ZrGeO4 (space group No. 125), +2% biaxial strain in the (001) plane, other dimensions held by hybrid DFT (HSE06) (remark: doubtful) => mean electron mass 1.26 electron masses